compound & system & functional & remark & core-level In 3d5/2 binding energy (from the vacuum level of the adsorbate-free surface, calibrated to one measured line) [eV] \\
\hline
bare InAs(110) & surface In atom (bonded to 3 As, and to N of the adsorbate; 0.2 Å below the adsorbate-free surface's top heavy atom) beside the adsorbed product of the step NH3 → NH2* + H* (NH3 dissociates at a bond to H), coverage 0.64 per nm² & PBEsol ΔSCF on r²SCAN+rVV10 geometries & its lab check passed, but had no case like this; its calibration, in a metal, may not carry over; the product may have lower forms & 448.67 \\
clean In$_{0.5}$Ga$_{0.5}$As(110) & surface In atom (bonded to 3 As, and to Br of the adsorbate; 0.3 Å below the adsorbate-free surface's top heavy atom) beside reacted HBr (split into Br (on In) and H (on As)), at a coverage of 0.69/nm² & PBEsol ΔSCF on r²SCAN+rVV10 geometries & its lab check passed, but had no case like this; the alloy is an ordered stand-in; its calibration, in a metal, may not carry over; other products may be lower & 448.75 \\